Calculated properties

According to transition-state theory with Eckart tunneling on r2SCAN-D4//ωB97X-D3(BJ), the abstraction RhH(CO)4(g) + CH3(g) → Rh(CO)4(g) + CH4(g) (remark: not checked against measurements; overstated, as the saddle lies below the reactants) has a log10 of the rate constant in cm³ molecule⁻¹ s⁻¹ (100 °C, high-pressure limit) of -11.6, a log10 of the rate constant in cm³ molecule⁻¹ s⁻¹ (200 °C, high-pressure limit) of -11.8, a log10 of the rate constant in cm³ molecule⁻¹ s⁻¹ (300 °C, high-pressure limit) of -11.8 and a log10 of the rate constant in cm³ molecule⁻¹ s⁻¹ (400 °C, high-pressure limit) of -11.9.

According to transition-state theory with Eckart tunneling on PW6B95-D3(BJ)//ωB97X-D3(BJ), the gas-phase reaction Si(CH3)3(NHSi(CH3)3) + SiH3OH → Si(CH3)3(OSiH3) + Si(CH3)3(NH2) (second reactant: a molecular model of a lone silanol, in its smallest model; surface modeled: silica) (remark: not checked against measurements) has a log10 of the rate constant in cm³ molecule⁻¹ s⁻¹ (100 °C, high-pressure limit) of -26.3, a log10 of the rate constant in cm³ molecule⁻¹ s⁻¹ (200 °C, high-pressure limit) of -24.1, a log10 of the rate constant in cm³ molecule⁻¹ s⁻¹ (300 °C, high-pressure limit) of -22.6 and a log10 of the rate constant in cm³ molecule⁻¹ s⁻¹ (400 °C, high-pressure limit) of -21.6.

At the transition-state theory with Eckart tunneling on ωB97M-V//ωB97X-D3(BJ) level, the reaction Rh(CH2CHCH2)(CO)2(g) + SiH4(g) → Rh(SiH3)(CO)2(g) + CH3CHCH2(g) (remark: not checked against measurements) shows a log10 of the rate constant in cm³ molecule⁻¹ s⁻¹ (100 °C, high-pressure limit) of -20.5, a log10 of the rate constant in cm³ molecule⁻¹ s⁻¹ (200 °C, high-pressure limit) of -18.9, a log10 of the rate constant in cm³ molecule⁻¹ s⁻¹ (300 °C, high-pressure limit) of -17.9 and a log10 of the rate constant in cm³ molecule⁻¹ s⁻¹ (400 °C, high-pressure limit) of -17.1.

At the transition-state theory with Eckart tunneling on PBE0-D3(BJ)//ωB97X-D3(BJ) level, the homogeneous gas-phase ligand metathesis HfCl4 + SiH3N(CH3)2 → Hf(N(CH3)2)Cl3 + SiH3Cl (remark: not checked against measurements) shows a log10 of the rate constant in cm³ molecule⁻¹ s⁻¹ (100 °C, high-pressure limit) of -18.9, a log10 of the rate constant in cm³ molecule⁻¹ s⁻¹ (200 °C, high-pressure limit) of -18.1, a log10 of the rate constant in cm³ molecule⁻¹ s⁻¹ (300 °C, high-pressure limit) of -17.6 and a log10 of the rate constant in cm³ molecule⁻¹ s⁻¹ (400 °C, high-pressure limit) of -17.2.

At the transition-state theory with Eckart tunneling on PBE0-D3(BJ)//ωB97X-D3(BJ) level, the gas-phase ligand exchange Ru(C2H5)Cp(CO)2 + Si2H6 → RuHCp(CO)2 + CH3CH2SiH2SiH3 (remark: not checked against measurements; part of the path wasn't followed, so the barrier may be higher) shows a log10 of the rate constant in cm³ molecule⁻¹ s⁻¹ (100 °C, high-pressure limit) of -37.6, a log10 of the rate constant in cm³ molecule⁻¹ s⁻¹ (200 °C, high-pressure limit) of -32.8, a log10 of the rate constant in cm³ molecule⁻¹ s⁻¹ (300 °C, high-pressure limit) of -29.6 and a log10 of the rate constant in cm³ molecule⁻¹ s⁻¹ (400 °C, high-pressure limit) of -27.4.

At the transition-state theory with Eckart tunneling on ωB97M-V//ωB97X-D3(BJ) level, the gas-phase reaction RuCp2 + C6H5OH → Ru(OC6H5)Cp + CpH (second reactant: a molecular model of a phenolic hydroxyl; surface modeled: an oxidised carbon mask, or a resist) (remark: not checked against measurements) shows a log10 of the rate constant in cm³ molecule⁻¹ s⁻¹ (100 °C, high-pressure limit) of -41.2, a log10 of the rate constant in cm³ molecule⁻¹ s⁻¹ (200 °C, high-pressure limit) of -35.5, a log10 of the rate constant in cm³ molecule⁻¹ s⁻¹ (300 °C, high-pressure limit) of -31.9 and a log10 of the rate constant in cm³ molecule⁻¹ s⁻¹ (400 °C, high-pressure limit) of -29.3.

At the transition-state theory with Eckart tunneling on r2SCAN-D4//ωB97X-D3(BJ) level, the homogeneous gas-phase protolytic reaction between SiHCl3 and HI producing SiHCl2I and HCl (remark: the same calculation in ωB97M-V missed its lab check on rates) shows a log10 of the rate constant in cm³ molecule⁻¹ s⁻¹ (100 °C, high-pressure limit) of -33.9, a log10 of the rate constant in cm³ molecule⁻¹ s⁻¹ (200 °C, high-pressure limit) of -29.4, a log10 of the rate constant in cm³ molecule⁻¹ s⁻¹ (300 °C, high-pressure limit) of -26.5 and a log10 of the rate constant in cm³ molecule⁻¹ s⁻¹ (400 °C, high-pressure limit) of -24.4.

According to transition-state theory with Eckart tunneling on r2SCAN-D4//ωB97X-D3(BJ), the gas-phase ligand exchange Ru(Me-amd)2(CO)2 + BH3 → RuH(Me-amd)(CO)2 + BH2N(C(CH3)(NCH3))(CH3) (Me-amd: N,N'-dimethylacetamidinate) (remark: not checked against measurements; in ωB97M-V at 300 °C it's limited by collisions, so only an upper bound; overstated, as the saddle lies below the reactants; the pair may be trapped as a complex) has a log10 of the rate constant in cm³ molecule⁻¹ s⁻¹ (100 °C, high-pressure limit) of -9.2, a log10 of the rate constant in cm³ molecule⁻¹ s⁻¹ (200 °C, high-pressure limit) of -9.2, a log10 of the rate constant in cm³ molecule⁻¹ s⁻¹ (300 °C, high-pressure limit) of -9.4 and a log10 of the rate constant in cm³ molecule⁻¹ s⁻¹ (400 °C, high-pressure limit) of -9.9.

At the transition-state theory with Eckart tunneling on PBE0-D3(BJ)//ωB97X-D3(BJ) level, the reaction HfF4(g) + SiH4(g) → Hf(SiH3)F3(g) + HF(g) (remark: not checked against measurements) shows a log10 of the rate constant in cm³ molecule⁻¹ s⁻¹ (100 °C, high-pressure limit) of -38.0, a log10 of the rate constant in cm³ molecule⁻¹ s⁻¹ (200 °C, high-pressure limit) of -32.4, a log10 of the rate constant in cm³ molecule⁻¹ s⁻¹ (300 °C, high-pressure limit) of -28.8 and a log10 of the rate constant in cm³ molecule⁻¹ s⁻¹ (400 °C, high-pressure limit) of -26.2.

At the transition-state theory with Eckart tunneling on PBE0-D3(BJ)//ωB97X-D3(BJ) level, the gas-phase reaction of MoCl5 with HN(CH3)2 to form Mo(N(CH3)2)Cl4 by proton transfer and HCl elimination (remark: the same calculation in ωB97M-V missed its lab check on rates) shows a log10 of the rate constant in cm³ molecule⁻¹ s⁻¹ (100 °C, high-pressure limit) of -16.9, a log10 of the rate constant in cm³ molecule⁻¹ s⁻¹ (200 °C, high-pressure limit) of -16.5, a log10 of the rate constant in cm³ molecule⁻¹ s⁻¹ (300 °C, high-pressure limit) of -16.2 and a log10 of the rate constant in cm³ molecule⁻¹ s⁻¹ (400 °C, high-pressure limit) of -15.9.

At the transition-state theory with Eckart tunneling on PBE0-D3(BJ)//ωB97X-D3(BJ) level, the gas-phase reaction Si(CH3)3(OCH3) + HOSiH2OSiH2OH → Si(CH3)3(OSiH2OSiH2OH) + CH3OH (path: proton relay through the neighboring OH; second reactant: a molecular model of a pair of neighbouring silanols; surface modeled: silica) (remark: not checked against measurements; the direct proton transfer may be lower) shows a log10 of the rate constant in cm³ molecule⁻¹ s⁻¹ (100 °C, high-pressure limit) of -33.4, a log10 of the rate constant in cm³ molecule⁻¹ s⁻¹ (200 °C, high-pressure limit) of -30.1, a log10 of the rate constant in cm³ molecule⁻¹ s⁻¹ (300 °C, high-pressure limit) of -27.9 and a log10 of the rate constant in cm³ molecule⁻¹ s⁻¹ (400 °C, high-pressure limit) of -26.4.

According to transition-state theory with Eckart tunneling on r2SCAN-D4//ωB97X-D3(BJ), the gas-phase reaction MoO2Br2 + cyclo[NHSiH2NHSiH2] → MoO2(NHSiH2NHSiH2Br)Br (second reactant: a molecular model of a silazane ring of two Si; surface modeled: silicon nitride) (remark: not checked against measurements; a structure keeps a stray imaginary mode; overstated, as the saddle lies below the reactants) has a log10 of the rate constant in cm³ molecule⁻¹ s⁻¹ (100 °C, high-pressure limit) of -16.1, a log10 of the rate constant in cm³ molecule⁻¹ s⁻¹ (200 °C, high-pressure limit) of -16.1, a log10 of the rate constant in cm³ molecule⁻¹ s⁻¹ (300 °C, high-pressure limit) of -16.0 and a log10 of the rate constant in cm³ molecule⁻¹ s⁻¹ (400 °C, high-pressure limit) of -15.9.